Simulation summary

DFT (r2SCAN) run on MnRhIr3 (space group Cm) finished: stiffness coefficient c44 = 213 GPa, stiffness coefficient c55 = 133 GPa, stiffness coefficient c66 = 206 GPa, stiffness coefficient c15 = 39.5 GPa, stiffness coefficient c25 = 1.7 GPa, stiffness coefficient c35 = -28.4 GPa
r²SCAN+U+rVV10 shifted to the HSE06 gap run on Fr2MnBr5 (space group I4mm) finished: ordinary refractive index at 589 nm = 1.88, n (E ∥ c, λ = 589 nm) = 1.55
DFT (r2SCAN) run on Co2NiRh (space group Pmma) finished: C_abs/V of a small sphere in water (400–700 nm) = 11 μm²/μm³, C_abs/V of a small sphere in water (700–1350 nm) = 3.3 μm²/μm³
DFT (r2SCAN) run on Tl3SbO7 (space group Cmcm) finished: mean net atomic charge of Tl from Bader analysis = 1.67 e, mean net atomic charge of Sb from Bader analysis = 3.09 e, mean net atomic charge of O from Bader analysis = -1.16 e
DFT (r2SCAN) run on La4Ag3 (space group I4/mmm) finished: width of the energy range where the principal components of Re ε differ in sign = 0.00 eV, mean imaginary part of the interband dielectric function from 800 to 2500 nm = 35
r²SCAN+U+rVV10 run on ordered K0.5Li0.5FeCl4 (space group C2/m) finished: theoretical band-gap energy = 2.65 eV
r²SCAN+U run on Sr3LaMn2Ti2O12 (space group R-3m) finished: effective mass of electrons = 2.00 mₑ
DFT (r2SCAN) run on NiGa2Al6 (space group P-62m) finished: width of the energy range where the principal components of Re ε differ in sign = 0.00 eV, mean imaginary part of the interband dielectric function from 800 to 2500 nm = 49
DFT (r2SCAN) run on La3Au4Al2 (space group C2/m) finished: mean net atomic charge of La from Bader analysis = 1.56 e, mean net atomic charge of Au from Bader analysis = -1.79 e, mean net atomic charge of Al from Bader analysis = 1.25 e
r²SCAN+U run on MgV6O14(OH)2·2H2O (space group P1) finished: formation energy relative to the convex hull = 27 meV per atom, ρ = 2.97 g/cm^3
DFT (r2SCAN) run on La3RuSn (space group Pm) finished: volume = 30.6 Å³ per atom
r²SCAN+rVV10 run on Sr2MgSb2 (space group Cmc21) finished: E(VB) − E(VB−1) = 0.00 eV